{"compound": "orthorhombic CV2Zr", "space_group": "Cmcm, #63", "method": "mBEEF", "remark": "doubtful: it includes the strain energy of another functional's geometry", "enthalpy of formation [eV atom⁻¹]": -0.33}
{"compound": "monoclinic Ca2O7V2", "space_group": "C2/m, #12", "expt.": "Ca2O7V2 (P-1): formation enthalpy = -3088.6 kJ/mol (298 K)", "method": "optB88-vdW", "remark": "doubtful: it includes the strain energy of another functional's geometry", "enthalpy of formation [eV atom⁻¹]": -3.16}
{"compound": "tetragonal Al2MoZn", "space_group": "I4/mmm, #139", "method": "AM05+SOC", "remark": "doubtful: it includes the strain energy of another functional's geometry", "enthalpy of formation [eV atom⁻¹]": -0.26}
{"compound": "orthorhombic Br2CuLi4N", "space_group": "Immm, #71", "method": "DFT-r2SCAN", "enthalpy of formation [eV atom⁻¹]": -1.08}
{"compound": "MgScRh4", "space_group": "F-43m", "method": "DFT-PBEsol", "enthalpy of formation [eV atom⁻¹]": -0.48}
{"compound": "rhombohedral BaCuLiSi", "space_group": "R3m, #160", "method": "vdW-DF", "enthalpy of formation [eV atom⁻¹]": -0.33}
{"compound": "MgNiP", "space_group": "P-6m2", "method": "optB88-vdW", "enthalpy of formation [eV atom⁻¹]": -0.56}
{"compound": "InBiS", "space_group": "P21/m", "method": "DFT (LDA)", "enthalpy of formation [eV atom⁻¹]": -0.34}
{"compound": "orthorhombic Al4Fe4GaZn3", "space_group": "Imm2, #44", "method": "DFT-PBEsol", "enthalpy of formation [eV atom⁻¹]": -0.14}
{"compound": "tetragonal AgAt4In", "space_group": "I-4, #82", "method": "r2SCAN+D4", "remark": "doubtful: it includes the strain energy of another functional's geometry", "enthalpy of formation [eV atom⁻¹]": -0.63}
{"compound": "rhombohedral Br6INa", "space_group": "R-3, #148", "method": "DFT-HSE06", "enthalpy of formation [eV atom⁻¹]": -0.37}
{"compound": "trigonal Re2S7SeW2", "space_group": "P3m1, #156", "method": "r2SCAN+D3(BJ)", "enthalpy of formation [eV atom⁻¹]": -0.67}
{"compound": "tetragonal Ge2LaPtSi", "space_group": "I4mm, #107", "method": "OFR2", "enthalpy of formation [eV atom⁻¹]": -0.81}
{"compound": "rhombohedral GeHfS2", "space_group": "R-3m, #166", "method": "DFT-r2SCAN", "enthalpy of formation [eV atom⁻¹]": -1.01}
{"compound": "cubic Ba2Se6TiZr", "space_group": "Fm-3m, #225", "method": "DFT (LDA)", "enthalpy of formation [eV atom⁻¹]": -1.55}
{"compound": "cubic Cu2Ge", "space_group": "Fm-3m, #225", "method": "DFT-r2SCAN", "enthalpy of formation [eV atom⁻¹]": 0.15}
{"compound": "rhombohedral F6IK", "space_group": "R-3, #148", "method": "PET-MAD-S 1.6 (machine-learned potential)", "enthalpy of formation [eV atom⁻¹]": -2.05}
{"compound": "H2InI2Br3", "space_group": "P1", "method": "PBEsol+D3(BJ)", "enthalpy of formation [eV atom⁻¹]": -0.78}
{"compound": "orthorhombic HgPb3S3Se", "space_group": "Pmmm, #47", "method": "optB88-vdW", "remark": "doubtful: it includes the strain energy of another functional's geometry", "enthalpy of formation [eV atom⁻¹]": -0.51}
{"compound": "trigonal GaHf3Zn2", "space_group": "P-3m1, #164", "method": "r2SCAN+SOC", "enthalpy of formation [eV atom⁻¹]": -0.28}
{"compound": "Ag2HgSiSe4", "space_group": "I-42m", "method": "PET-OMAD-S (machine-learned potential)", "enthalpy of formation [eV atom⁻¹]": -0.23}
{"compound": "tetragonal AgCu2GaS4", "space_group": "I-42m, #121", "method": "DFT-HSE06", "remark": "doubtful: it includes the strain energy of another functional's geometry", "enthalpy of formation [eV atom⁻¹]": -0.33}
{"compound": "rhombohedral Al2Li3MgZn6", "space_group": "R3m, #160", "method": "MACE-MPA-0 (machine-learned potential)", "enthalpy of formation [eV atom⁻¹]": -0.16}
{"compound": "CdHgZn2Te2Se2", "space_group": "Cm", "method": "PET-OMat-S (machine-learned potential)", "enthalpy of formation [eV atom⁻¹]": -0.45}
{"compound": "Zr8AgAuIn2", "space_group": "C2/m", "method": "DFT-HSE06", "enthalpy of formation [eV atom⁻¹]": -0.24}
{"compound": "tetragonal Al5CoNbTi", "space_group": "P4/mmm, #123", "method": "DFT-PBEsol", "enthalpy of formation [eV atom⁻¹]": -0.28}
{"compound": "hexagonal CaSb", "space_group": "P63/mmc, #194", "method": "BLYP", "enthalpy of formation [eV atom⁻¹]": -1.04}
{"compound": "hexagonal Ca5Mg", "space_group": "P-62m, #189", "method": "DFT-PBEsol", "enthalpy of formation [eV atom⁻¹]": 0.00}
{"compound": "TiNbRu", "space_group": "I4mm", "method": "PET-MAD-S 1.6 (machine-learned potential)", "enthalpy of formation [eV atom⁻¹]": -0.45}
{"compound": "TiNbCN", "space_group": "P4/mmm", "method": "RPA@r2SCAN", "enthalpy of formation [eV atom⁻¹]": -1.16}
{"compound": "SbN2SeS", "space_group": "C2/m", "method": "PBEsol+D3(BJ)", "enthalpy of formation [eV atom⁻¹]": -0.09}
{"compound": "rhombohedral C4CaMg3N8", "space_group": "R-3m, #166", "method": "DFT-PBEsol", "enthalpy of formation [eV atom⁻¹]": -0.74}